Calculated properties

Crystal; Symmetry; Case; Functional; Result
MnCo2Al5; I4/mmm; -; PBEsol; "calculated density 5.021 g cm⁻³; mean nearest-neighbor separation 2.484 Å; a 3.848 Å; cell length c 13.75 Å; average distance from the Mn site to its 12 nearest neighbors 2.734 Å"
ZrPt2In; P4/mmm; -; r²SCAN; "calculated density 13.58 g cm⁻³; mean nearest-neighbor separation 2.877 Å"
TaOI3; C2/m; -; r²SCAN+D3(BJ); "calculated density 6.110 g cm⁻³; mean nearest-neighbor separation 2.419 Å; a 14.73 Å; unit-cell edge length b 3.869 Å; cell length c 12.73 Å; conventional unit-cell parameter β 120.0 degrees"
Pb3SnBeTe5; R3m; -; PBEsol; "calculated density 7.652 g cm⁻³; mean nearest-neighbor separation 2.994 Å; a 4.325 Å; cell length c 55.74 Å; average distance from the Be site to its 6 nearest neighbors 2.881 Å"
Cs4Ag2AsP; Amm2; -; HSE06; "calculated density 4.821 g cm⁻³; mean nearest-neighbor separation 3.107 Å; a 6.502 Å; unit-cell edge length b 11.11 Å; cell length c 8.138 Å; average distance from the P site to its 2 nearest neighbors 2.450 Å"
Sr6AlGaO2; P4/mmm; P4/mmm ordered phase, 67% dissimilar pairs; PBEsol; "calculated density 4.123 g cm⁻³; mean nearest-neighbor separation 2.753 Å"
C8H8Cl4; P21/c; -; HSE06+D3; "calculated density 1.623 g cm⁻³; mean nearest-neighbor separation 1.264 Å; a 6.547 Å; unit-cell edge length b 12.04 Å; cell length c 8.227 Å; conventional unit-cell parameter β 129.1 degrees"
Ta4Ni; I4/m; -; r²SCAN; "calculated density 15.54 g cm⁻³; mean nearest-neighbor separation 2.752 Å; a 7.109 Å; cell length c 3.308 Å; average distance from the Ni site to its 8 nearest neighbors 2.752 Å"